Q: What does DD-PBE0 on HSE06 geometries give for Pt on Si's site in 3C-SiC (F-43m) (3C polytype, charge +1, spin 1/2, about C1 symmetry, nucleus: C with 3 Si at 1.86 to 1.89 Å and 1 Pt at 2.03 Å, 2.03 Å from the atom with the most spin)?
A: The isotropic ¹³C hyperfine coupling constant is 25.8 MHz, the axial component b of the carbon-13 hyperfine tensor (A∥ = a + 2b) is 21.2 MHz and the ∫(ρ↑ − ρ↓) dV over the atom's Voronoi cell is 0.214 electrons.

Task: estimate the PBEsol on HSE06 geometries result for a substitutional osmium dopant in cubic diamond (C) (charge -1, spin 1/2, about C3v symmetry, nucleus: C with 4 C at 1.49 to 1.56 Å, 2.7 Å from the atom with the most spin, mean of 3 alike).
Answer: isotropic ¹³C hyperfine coupling constant 12.1 MHz, axial component b of the carbon-13 hyperfine tensor (A∥ = a + 2b) 0.95 MHz and ∫(ρ↑ − ρ↓) dV over the atom's Voronoi cell 0.019 electrons